Computed values

* Al2SiTe (space group I-42d, No. 122): r2SCAN+rVV10 rms displacement along one axis at 0 K (Al) 0.056 Å, rms displacement along one axis at 0 K (Si) 0.053 Å, rms displacement along one axis at 0 K (Te) 0.039 Å
* MgMnGa4Se8 (space group C2, No. 5): r2SCAN+rVV10 rms displacement along one axis at 298 K (Mg) 0.121 Å, rms displacement along one axis at 298 K (Mn) 0.120 Å, rms displacement along one axis at 298 K (Ga) 0.109 Å, rms displacement along one axis at 298 K (Se) 0.109 Å
* CaY2S4 (space group Pnma, No. 62), for T = 600 K: DFT (r2SCAN) cubic forces at classical thermal displacements percent of harmonic 25, four phonon percent of heat carrying phonons scattering 9, tunnelling percent of conductivity 18
* CsCuO2 (space group Cmcm, No. 63): DFT (r2SCAN) highest phonon frequency 710 cm-1, highest longitudinal phonon frequency at gamma 710 cm-1, mean phonon frequency 294 cm-1, Debye temperature of the mean phonon frequency 565 K, widest phonon gap 100 cm-1, zero point energy 54.8 meV/atom
* α-Ga2O3 (space group R-3c): DFT (r2SCAN) rms displacement along one axis (O, 0 K) 5.0 pm, rms displacement along one axis (O, 300 K) 6.4 pm, rms displacement along one axis (Ga, 0 K) 3.5 pm, rms displacement along one axis (Ga, 300 K) 5.9 pm
* monoclinic BaMo2TeO9, for T = 300 K: DFT (r2SCAN) frequency below which heat is carried in 100 nm grains (50%) 44 cm-1, frequency below which heat is carried in 100 nm grains (90%) 334 cm-1
* YB3O6 (yttrium metaborate) (space group Ibam, No. 72): DFT (r2SCAN) (remark: without LO-TO splitting) highest zone-center phonon 1418 cm-1
* ZnBe3Se4 (space group P-43m, No. 215): DFT (r2SCAN) (remark: signs depend on the cell's orientation) piezoelectric stress coefficient (e14) -0.18 C/m²
* α-Na2MgPb: DFT (r2SCAN) rms displacement along one axis at 298 K (Na) 0.167 Å, rms displacement along one axis at 298 K (Mg) 0.144 Å, rms displacement along one axis at 298 K (Pb) 0.116 Å
* Mg2SnO4 (space group P4122): DFT (r2SCAN) highest polar longitudinal frequency 718 cm-1
* LiScP2O7 (lithium scandium pyrophosphate) (space group P2_1, No. 4): DFT (r2SCAN) elastic constant (C44) 55.6 GPa, elastic constant (C55) 36.8 GPa, elastic constant (C66) 62.5 GPa, elastic constant (C15) -26.6 GPa, elastic constant (C25) -25.2 GPa, elastic constant (C35) -23.1 GPa
* CsK2AuO2 (space group Pnma, No. 62), for T = 300 K: DFT (r2SCAN) cubic forces at classical thermal displacements percent of harmonic 27, four phonon percent of heat carrying phonons scattering 12, tunnelling percent of conductivity 25